{"formula": "isolated neutral Mo–In atom pair", "case": "lowest electronic state found, relative to the separate atoms", "xc": "scalar-relativistic Hartree-Fock", "remark": "not checked against measurements", "pair potential V(r) at r = 0.8 Å [eV]": 592.6, "pair potential V(r) at r = 0.9 Å [eV]": 363.1, "pair potential V(r) at r = 1 Å [eV]": 232.8, "pair potential V(r) at r = 1.1 Å [eV]": 154.9, "pair potential V(r) at r = 1.2 Å [eV]": 106.1, "pair potential V(r) at r = 1.3 Å [eV]": 73.57}
{"formula": "isolated neutral Be–Sc atom pair", "case": "lowest electronic state found, relative to the separate atoms", "xc": "scalar-relativistic PBE0", "remark": "not checked against measurements", "pair potential V(r) at r = 0.3 Å [eV]": 864.5, "pair potential V(r) at r = 0.35 Å [eV]": 597.6, "pair potential V(r) at r = 0.4 Å [eV]": 427.7, "pair potential V(r) at r = 0.45 Å [eV]": 316.8, "pair potential V(r) at r = 0.5 Å [eV]": 242.2, "pair potential V(r) at r = 0.6 Å [eV]": 150.7}
{"formula": "isolated neutral Al–Co atom pair", "case": "lowest electronic state found, relative to the separate atoms", "xc": "scalar-relativistic PBE0", "remark": "not checked against measurements", "pair potential V(r) at r = 1.6 Å [eV]": 2.418, "pair potential V(r) at r = 1.8 Å [eV]": 0.052, "pair potential V(r) at r = 2 Å [eV]": -0.987}
{"formula": "isolated neutral B–C atom pair", "case": "lowest electronic state found, relative to the separate atoms", "xc": "scalar-relativistic CCSD(T)", "remark": "not checked against measurements", "pair potential V(r) at r = 0.6 Å [eV]": 59.68, "pair potential V(r) at r = 0.7 Å [eV]": 36.54, "pair potential V(r) at r = 0.9 Å [eV]": 10.16, "pair potential V(r) at r = 1 Å [eV]": 3.849, "pair potential V(r) at r = 1.1 Å [eV]": -0.155, "pair potential V(r) at r = 1.2 Å [eV]": -2.201}
{"formula": "an isolated pair of neutral Ti and Cr atoms", "case": "lowest electronic state found, relative to the separate atoms", "xc": "scalar-relativistic CCSD(T)", "remark": "not checked against measurements", "pair potential V(r) at r = 0.6 Å [eV]": 529.0, "pair potential V(r) at r = 0.7 Å [eV]": 283.3, "pair potential V(r) at r = 0.8 Å [eV]": 158.2, "pair potential V(r) at r = 0.9 Å [eV]": 91.22, "pair potential V(r) at r = 1 Å [eV]": 53.42, "pair potential V(r) at r = 1.1 Å [eV]": 30.69}
{"formula": "isolated neutral Rb–Cd atom pair", "case": "lowest electronic state found, relative to the separate atoms", "xc": "scalar-relativistic LDA", "remark": "not checked against measurements", "pair potential V(r) at r = 0.7 Å [eV]": 887.6, "pair potential V(r) at r = 0.8 Å [eV]": 541.0, "pair potential V(r) at r = 0.9 Å [eV]": 330.4, "pair potential V(r) at r = 1 Å [eV]": 206.9, "pair potential V(r) at r = 1.1 Å [eV]": 133.7, "pair potential V(r) at r = 1.2 Å [eV]": 88.76}
{"formula": "isolated neutral Ne–Mg atom pair", "case": "lowest electronic state found, relative to the separate atoms", "xc": "scalar-relativistic ωB97M-V", "remark": "not checked against measurements", "pair potential V(r) at r = 0.1 Å [eV]": 9083.4, "pair potential V(r) at r = 0.125 Å [eV]": 6379.9, "pair potential V(r) at r = 0.15 Å [eV]": 4720.1, "pair potential V(r) at r = 0.2 Å [eV]": 2852.3, "pair potential V(r) at r = 0.25 Å [eV]": 1841.3, "pair potential V(r) at r = 0.3 Å [eV]": 1226.8}
{"formula": "isolated neutral Se–Cd atom pair", "case": "lowest electronic state found, relative to the separate atoms", "xc": "scalar-relativistic Hartree-Fock", "remark": "not checked against measurements", "pair potential V(r) at r = 0.7 Å [eV]": 795.3, "pair potential V(r) at r = 0.8 Å [eV]": 492.6, "pair potential V(r) at r = 0.9 Å [eV]": 302.1, "pair potential V(r) at r = 1 Å [eV]": 185.4, "pair potential V(r) at r = 1.1 Å [eV]": 115.9, "pair potential V(r) at r = 1.2 Å [eV]": 74.02}